DFT results

Crystal & Space group & Functional & Remark & c-axis resistivity due to electron-phonon scattering at 300 K [micro-ohm cm] \\
\hline
CaPt$_{5}$ & P6/mmm, hexagonal & PBEsol & doubtful & 12.20 \\